| Compound | Space group | Functional | Result |
|---|---|---|---|
| rhombohedral trititanium tetranitride (Ti3N4) | R-3m, No. 166 | r2SCAN meta-GGA | magnetization M 0.00 μB per atom |
| VO2(OH)·H2O | Pc | HSE06 hybrid DFT | calculated band gap 3.76 eV |
| tetragonal Zn3GeAs2S2 | P-4m2, No. 115 | r2SCAN meta-GGA | density 4.76 g/cm³; cohesive energy per atom 3.05 eV/atom |
| tetragonal Pd3Hf | I4/mmm, No. 139 | r2SCAN meta-GGA | average vacancy-set energy 1.71 eV |